{"compound": "TiPt5P", "space_group": "P4/mmm", "system": "+3% biaxial strain in the (001) plane", "method": "PET-OMat-S (machine-learned potential)", "strain-induced change in total energy [meV atom⁻¹]": 24.19, "half-trace of the in-plane stress tensor (compression negative) [GPa]": 8.160}
{"compound": "Cu1 Nb4 Rh1 W2", "space_group": "#166", "method": "r2SCAN", "V/N [Å³/atom]": 16.3}
{"compound": "Ag2 Ga1 Mn1", "space_group": "#123", "method": "PET-OMat-S (machine-learned potential)", "V/N [Å³/atom]": 16.5}
{"compound": "Br2 Hf1 O1", "space_group": "#160", "system": "at 0.5 GPa", "method": "vdW-DF3-opt2", "V/N [Å³/atom]": 20.1}
{"compound": "Co3Si", "space_group": "P63/mmc", "system": "+3% uniaxial strain along [0001], other dimensions held", "lab value": "unstrained Co3Si (phase not stated): band gap 0 eV (metallic, no gap)", "method": "r2SCAN", "calculated band gap [eV]": 0.00}
{"compound": "Co1 Mn1 Ni3 Pt4", "space_group": "#44", "system": "+3% biaxial strain in (001), no Poisson relaxation", "method": "PBEsol", "net spin moment [μ_B/atom]": 0.92}
{"compound": "Al1 Bi1 Hf1 Pt2 Zr1", "space_group": "#82", "system": "ε = +2% along [001], all other strain components zero", "method": "vdW-DF", "calculated lowest direct band-gap energy E_dir [eV]": 0.885}
{"compound": "C1 Cu3 S4", "space_group": "#121", "system": "-0.5% uniaxial deformation along [001]", "method": "PET-MAD-S 1.6 (machine-learned potential)", "V/N [Å³/atom]": 15.3}